{"compound": "parallel bilayer of PtS2 on H-MoTe2 in AbA CaB stacking", "system": "bottom-up stacking notation, uppercase anions, strained into a commensurate 1×1 cell", "method": "r2SCAN+rVV10", "remark": "not checked against measurements", "energy relative to AbA BcA stacking [meV per unit cell]": 16.93, "interlayer spacing between the facing atomic planes [Å]": 3.272, "electrostatic potential step (vacuum above minus below) [mV]": -207.2, "interlayer shear mode of rigid layers [cm-1]": 15.0, "interlayer breathing mode of rigid layers [cm-1]": 26.2, "electron transfer from the lower layer to the upper [×10¹² cm⁻²]": 6.43}
{"compound": "parallel bilayer of MgCl2 on H-MoTe2 in AbA CaB stacking", "system": "bottom-up stacking notation, uppercase anions, strained into a commensurate 1×1 cell", "method": "HSE06-D3(BJ) on r2SCAN+rVV10 geometries", "remark": "not checked against measurements; sensitive to the layer spacing, which this method didn't relax", "energy relative to AbA BcA stacking [meV per unit cell]": 9.54}
{"compound": "parallel bilayer of HfS2 on H-MoTe2 in AbA AbC stacking", "system": "bottom-up stacking notation, uppercase anions, strained into a commensurate 1×1 cell", "method": "rev-vdW-DF2", "remark": "not checked against measurements; rough, as the gap is nearly or fully closed; sensitive to the choice of valence shells", "energy relative to AbA BcA stacking [meV per unit cell]": 82.26, "interlayer spacing between the facing atomic planes [Å]": 3.741}
{"compound": "parallel bilayer of CdI2-type ZnCl2 on H-MoTe2 midway between AbA BcA and AbA CaB stacking", "system": "bottom-up stacking notation, uppercase anions, strained into a commensurate 1×1 cell", "method": "DFT (LDA)", "remark": "not checked against measurements", "energy relative to AbA BcA stacking [meV per unit cell]": 16.57, "interlayer spacing between the facing atomic planes [Å]": 3.419, "electrostatic potential step (vacuum above minus below) [mV]": 128.1}